First-principles data

crystal  symmetry  theory  result
MnFe3Ga2  C2/c  r2SCAN  ΔH_f -0.09 eV atom⁻¹
Cu2Ga3  P-3m1  r2SCAN  D_calc 7.48 g/cm3; energy relative to competing phases 62 meV per atom; atomisation energy per atom 3.30 eV atom⁻¹; Fermi-level density of states 0.36 per eV per atom
YPt2Al2  P4/nmm  r2SCAN  computed bandgap 0.00 eV
Nb2PtTe6  C2/m  r2SCAN+D4  ΔH_f -0.48 eV atom⁻¹
YNiGe  Pnma  r2SCAN  net magnetic moment μ 0.00 μ_B/atom
Ti3Re  Fm-3m  r2SCAN  bulk modulus 171 GPa
AgNbS2  P63/mmc  r2SCAN+rVV10  net magnetic moment μ 0.00 μ_B/atom
InZr4Te8  P-3m1  r2SCAN  modulus of rigidity (G) 13 GPa; Young's modulus E 31 GPa